DFT (r2SCAN) run on Al4CO4 [#36] (remark: signs depend on the cell's orientation) finished: piezoelectric charge constant (d15) = -3.7 pC/N, piezoelectric charge constant (d24) = 2.2 pC/N, piezoelectric charge constant (d31) = -2.0 pC/N, piezoelectric charge constant (d32) = 0.8 pC/N, piezoelectric charge constant (d33) = 0.2 pC/N